DFT results

rVV10 gives trigonal WMo3S7Se [P3m1, no. 156] a volume per atom of 19 Å³/atom.
HLE17 gives trigonal BaMn2F6 [P-31m, no. 162] a maximum local spin moment of 4.708 Bohr magnetons.
SOGGA gives orthorhombic Ta2NbW5 [Cmmm, no. 65] a ΔEf of -0.1 eV atom⁻¹.
PET-OMAD-S (machine-learned potential) predicts that monoclinic Pb6CdSnSe8 [P2/m, no. 10] (-1% uniaxial strain along [100]) has a strain energy Es of 0.325 meV/atom and a uniaxial stress (tension positive) of -0.370 GPa.
SevenNet-l3i5 (machine-learned potential) predicts that tetragonal VWMoMn [P42/mmc, no. 131] has a ΔEf of 0.0 eV atom⁻¹.
r²SCAN-L predicts that Zr3Pt2NiGe3 [P3m1] (on the lattice of Ti3Pt2NiGe3) has an electron effective mass of 1.16 m₀.
HSE06 gives cubic VSi [P213, no. 198] a ν_VRH of 0.352, a polycrystalline longitudinal elastic wave velocity vl of 7.539 km/s, a shear sound speed (polycrystalline) of 3.599 km/s and a Debye temperature from elastic constants of 514.2 K.
rev-vdW-DF2 predicts that monoclinic GaBiS [C2/m, no. 12] (+0.5% biaxial strain in the (100) plane) has a strain energy Es of 0.138 meV/atom, a mean in-plane normal stress in the tension-positive convention of 0.248 GPa and a DOS within ~0.2 eV of EF of 0.047 states/eV per atom.